[HSE06 hybrid DFT] monoclinic zirconium oxide, magnesium-on-zirconium substitution next to a germanium-on-zirconium substitution, charge -1, spin 1/2, about C1 symmetry, nucleus: Zr with 7 O at 2.04 to 2.29 Å, 6.69 Å from the atom with the most spin (remark: this charge is never the stable one; the isotropic part is numerically unsure by about 3 MHz; the isotropic part lacks core polarization): ⁹¹Zr isotropic hyperfine coupling constant = -1.07 MHz
[HSE06 hybrid DFT] HfZrO4 (Pc), C on O's site next to Sc on Hf's site, polar orthorhombic phase, Hf and Zr in alternate (001) planes, charge +2, spin 1/2, on the O site with 1 Hf and 2 Zr at a mean 2.11 Å, about C1 symmetry, nucleus: Zr with 7 O at 2.09 to 2.26 Å, 3.21 Å from the atom with the most spin (remark: the isotropic part is numerically unsure by about 3 MHz; the isotropic part lacks core polarization): ⁹¹Zr isotropic hyperfine coupling constant = -16.4 MHz